Calculated properties

compound, symmetry, system, theory, remark, smallest-magnitude principal value of the ²⁹Si hyperfine tensor [MHz], intermediate-magnitude principal value of the ²⁹Si hyperfine tensor [MHz], largest-magnitude principal component of A(²⁹Si) [MHz]
diamond cubic Si, Fd-3m, "interstitial Tc, charge -1, spin 1, about Td symmetry, nucleus: Si with 4 Si at 2.31 to 2.36 Å, 4.77 Å from the atom with the most spin, mean of 4 alike", hybrid DFT (HSE06), sensitive to the k-mesh; the isotropic part lacks core polarization, 6.59, 6.59, 7.12